DFT results

crystal	symmetry	theory	minimum optical phonon frequency ω_min at the Γ point (imaginary modes negative) [cm-1]
Pt₄Ag₅	I4/mmm	DFT (PBEsol)	94.49
Fe₆Co	R3̄	DFT (PBEsol)	176.8
MgNi2In4	R-3m	MACE-MPA-0 (machine-learned potential)	57.08
BeZnTe₂	P3m1	MACE-MPA-0 (machine-learned potential)	54.83
Co2MoSi3	R3m	DFT (PBEsol)	154.8
AuGaS₂	R3̄m	DFT (PBEsol)	67.58
Ta₃Mo₂Fe	P4/mmm	EAM (force field)	77.05
Ag₅Cu	Cm	MEAM (force field)	61.34